Q: What does r²SCAN give for an O atom (neighbours Zn at 2.09 Å (which has 4 O), In at 2.10 Å (4 O), In at 2.29 Å (6 O), In at 2.34 Å (6 O); H at 2.17 Å; 2.17 Å from the defect) at interstitial H (charge 0; as H on metal; nearest metals Zn at 1.7 Å, In at 2.1 Å, In at 2.7 Å, In at 3.1 Å and Ga at 3.3 Å) in InGaZnO4 in the amorphous phase (remark: a learned potential made the glass; the structure isn't a minimum in HSE06; this form is never the stable one in HSE06)?
A: The ¹⁷O isotropic hyperfine coupling constant is -58.0 MHz, the principal value of A(¹⁷O) with the smallest magnitude is -26.0 MHz, the intermediate-magnitude principal value of the ¹⁷O hyperfine tensor is -27.0 MHz and the largest-magnitude principal value of the ¹⁷O hyperfine tensor is -120 MHz.